First-principles data

- copper–cadmium neutral-atom pair in isolation, lowest-energy state found, with respect to the isolated atoms: scalar-relativistic Hartree-Fock (remark: not checked against measurements) energy relative to the separated atoms at R = 0.3 Å 8719.6 eV, energy relative to the separated atoms at R = 0.35 Å 5855.1 eV, energy relative to the separated atoms at R = 0.4 Å 4075.6 eV, energy relative to the separated atoms at R = 0.45 Å 2942.8 eV, energy relative to the separated atoms at R = 0.5 Å 2115.5 eV, energy relative to the separated atoms at R = 0.6 Å 1111.1 eV